DFT results

crystal  system  theory  remark  result
interstitial Cu in organosilicate glass (SiCOH), CH3/Si = 1/3  total charge -1, EF halfway between the band edges, sample mean over cells with the metal at each cell's lowest-energy site  r2SCAN+rVV10 on r2SCAN geometries  not checked against measurements; the glass is a bond-switching model  heat of solution relative to bulk Cu 4.39 eV; incorporation energy relative to an isolated Cu atom 0.26 eV
cobalt interstitial in amorphous HfO2  total charge +2, EF halfway between the band edges, sample mean over cells with the metal at each cell's lowest-energy site  DD-PBE0 on r2SCAN geometries  not checked against measurements; a learned potential made the glass  incorporation energy relative to an isolated Co atom -3.67 eV